Calculated properties

r²SCAN on r²SCAN+rVV10 geometries run on W(110) (clean surface), surface W atom (bonded to 10 W, and to 2 Cl of the adsorbate; 0.1 Å above the adsorbate-free surface's top heavy atom) beside reacted InCl3 (split into In (on W) and 3 × Cl (on W)), coverage 0.88 per nm² (remark: other products may be lower) finished: Bader atomic charge q(W) in the electronic ground state = 0.23 e, Bader atomic charge q(W) in the core-hole final state, hole charge counted = -0.31 e